Calculated properties

formula  symmetry  system  method  remark  result
InGaZnO4 (amorphous)  -  In atom (neighbours O at 2.07, 2.23, 2.23, 2.23 and 2.25 Å; H at 1.87 Å; nearest metal Ga at 3.02 Å; 1.87 Å from the defect) at interstitial H (charge -1; as H on metal; nearest metals Ga at 1.9 Å, In at 1.9 Å, Ga at 3.2 Å, Ga at 3.2 Å and Ga at 3.4 Å)  r2SCAN ΔSCF  not checked against measurements; a learned potential made the glass; usually not the lowest form at this charge; includes a lasting rearrangement of the glass; without the cell's charged background, about 0.2 eV higher per unit of positive charge  core-level In 3d binding-energy shift (relative to its element's mean in the defect-free film) -0.03 eV
isolated system of one neutral phosphorus atom and one neutral chlorine atom  -  lowest electronic state found, relative to the separate atoms  scalar-relativistic Hartree-Fock  not checked against measurements  interaction energy (1.6 Å apart) 1.653 eV; interaction energy (1.8 Å apart) -1.209 eV
MeOH adsorbed on amorphous HfO2 with 6.7 F per nm²  -  coverage 0.84 per nm², intact  HSE06-D3//r2SCAN+rVV10  not checked against measurements; one small patch, and a learned potential made the glass; the surface is metastable, as it has a lower form; a bond of the surface opens  adsorption energy (negative if bound) -1.46 eV
gaseous GeCl3(OH)  -  name: trichloro(hydroxy)germane  ωB97X-D3(BJ)  -  zero-point energy 0.496 eV; lowest harmonic wavenumber 108 cm-1; highest harmonic wavenumber 3880 cm-1
AlN  P6_3mc, no. 186  vacancy on the Al sublattice near the core of the pure-screw threading dislocation with b = [0001], Burgers vector [0001], line along [0001], lowest core structure found, one defect per 10.0 Å of line  DFT-r2SCAN  not checked against measurements  transition level above the bulk valence band (+1/-1, at the core) 2.33 eV; transition level above the bulk valence band (+1/0, in the bulk) 0.36 eV; transition level above the bulk valence band (0/-1, in the bulk) 1.51 eV; transition level above the bulk valence band (-1/-2, in the bulk) 1.90 eV; transition level above the bulk valence band (-2/-3, in the bulk) 2.48 eV
wurtzite GaN  P6_3mc, no. 186  Ti interstitial, charge +1, spin 3/2, about C3v symmetry  r2SCAN on HSE06 geometries  the ground state is unsure  net spin on all the Ga atoms 0.46 electrons; net spin on all the N atoms 0.70 electrons; net spin on all the Ti atoms 1.83 electrons
N_O in an amorphous-Al2O3 stack between W(110) electrodes carrying 6.2×10¹⁴ additional O per cm²  -  1.2 Å from the electrode's outer plane at interface 1, at a site bonded to 1 Al + 3 W, 8.8×10¹³ per cm²  DFT-HSE06  one site in one model; unstable Bader basins  number of Bader electrons that the electrode gains from the defect -0.29; Bader charge of the N atom -1.76 e
t-phase ZrO2 (space group P42/nmc) with 3.12 cation% Ca and 6.25 cation% Ta  -  stress-free, one quasi-random Zr29Ta2CaO64 cell  DFT-PBEsol  not checked against measurements  shortest edge of the pseudocubic cell 5.067 Å; middle edge of the pseudocubic cell 5.080 Å; longest edge of the pseudocubic cell 5.173 Å
α-quartz SiO2  P3_221, no. 154  Zn replacing Si, charge -1, spin 1/2, about C2 symmetry  r2SCAN on HSE06 geometries  -  net spin on all the O atoms 0.83 electrons; net spin on all the Si atoms 0.00 electrons; net spin on all the Zn atoms 0.17 electrons
SiCl2CH2CHCH2(a) → SiClCH2CHCH2(a) + Cl(a) on the Si-terminated (111) face of NiSi2  -  -  optB88-vdW//rev-vdW-DF2  the same calculation in rev-vdW-DF2 missed its lab check  activation barrier from the adsorbed reactant 0.75 eV
TiSi  Pnma, no. 62  B interstitial, under 1 bar each of B2H6 and H2, if no compound forms  PBEsol on rescaled r2SCAN geometries  not checked against measurements  log10 of the solubility in B atoms per host atom (100 °C) -10.9; log10 of the solubility in B atoms per host atom (400 °C) -3.9
α-SnO  P4/nmm  interstitial Ar  DD-RSH-CAM  a lower state may be missing; this method missed its lab check  only stable charge 0.00 e